Compound, Symmetry, Case, Functional, Remark, Result
cubic InP, "F-43m, #216", "Cd_In–Cd_In center, charge -1, spin 1/2, about C2v symmetry, nucleus: In with 4 P at 2.52 to 2.57 Å, 2.52 Å from the atom with the most spin, mean of 2 alike", PBEsol on HSE06 geometries, probably depends on the cell's size, net spin on the atom (in its Voronoi cell) 0.000 electrons
nickel silicide (NiSi), "Pnma, #62", "gallium–oxygen pair, where gallium replaces silicon and oxygen is displaced from the center of a vacant nickel site,, MnP-type, 96-site supercell, pair separation 2.03 Å, lattice-site separation 2.31 Å, no common host neighbors, O coordinated by 2 Si", r²SCAN, -, shortest O-Si distance 1.70 Å; displacement of O off the lattice site 1.12 Å
BN, F-43m, "Si on B's site next to a vacancy of N, in its lowest form at each charge", DD-r2SCAN, not checked against measurements, "relaxation volume (charge 0) 3.2 Å³; slope of the formation energy with tensile biaxial strain in the (001) plane (charge 0) -127 meV/%; slope of the formation energy with tensile strain under uniaxial stress along [110] (charge 0, minimum over orientations) -171 meV/%; slope of the formation energy with tensile strain under uniaxial stress along [110] (charge 0, maximum over orientations) 42 meV/%"
"F + Al(C2H5)3 → HF + Al(C2H4)(C2H5)2 (abstraction, gas phase)", -, -, ωB97X-D3(BJ), -, C-H distance (reacting bond in the first reactant) 1.10 Å; C-H Mayer bond order (reacting bond in the first reactant) 0.96; Hirshfeld charge on the Al in the first reactant 0.57 e; Hirshfeld charge on the C at the reaction site in the first reactant -0.12 e
adsorbate-free rutile-type GeO2(110), -, "ordered monolayer of the amine C12H27N (R-NH2 → RNH2*, R = dodecyl), 2.8 × 10¹⁴ molecules/cm², 1 per cell", rev-vdW-DF2, not checked against measurements; sensitive to the slab's thickness, "reaction energy per molecule (from the uncoated surface and the gas, negative if favourable) -2.69 eV; reaction energy per area (from the uncoated surface and the gas, negative if favourable) -7.5 eV/nm²"
"amorphous mixed oxide of indium, gallium and zinc in the atomic proportions 3:2:1", -, "Ga atom (bonded to 4 O; 2.39 Å from the defect) at an O vacancy holding two H (charge +2; as one H on metal and a hydroxyl; the missing O was bonded to 2 In, 1 Ga and 1 Zn; nearest metals Zn at 1.8 Å, Ga at 1.9 Å, In at 2.8 Å, In at 2.8 Å and In at 3.2 Å)", HSE06 on r2SCAN geometries, such values missed their lab check; a learned potential made the glass, quadrupole coupling C_Q of ⁷¹Ga -8.3 MHz
amorphous gallium zinc oxide with an atomic Ga:Zn ratio of 2:1, -, "H atom (neighbours Ga at 1.56 Å (which has 3 O), Ga at 2.04 Å (4 O); nearest O at 2.35 and 2.44 Å) at interstitial H (charge -1; as H on metal; nearest metals Ga at 1.6 Å, Ga at 2.0 Å, Ga at 2.5 Å, Ga at 3.1 Å and Zn at 3.4 Å)", r²SCAN, "such values missed their lab check, which had only other elements; a learned potential made the glass; usually not the lowest form at this charge", quadrupole coupling C_Q of ²H 0.088 MHz; field-gradient asymmetry η 0.09
HfZrO4, Pc, "N on O's site next to N on O's site, polar orthorhombic phase, Hf and Zr in alternate (001) planes, charge +3, spin 1/2, on the O site with 2 Hf and 1 Zr at a mean 2.11 Å and the O site with 2 Hf and 2 Zr at a mean 2.19 Å, about C1 symmetry", r2SCAN on HSE06 geometries, -, net spin on all the Hf atoms 0.05 electrons; net spin on all the N atoms 0.75 electrons; net spin on all the O atoms 0.13 electrons; net spin on all the Zr atoms 0.07 electrons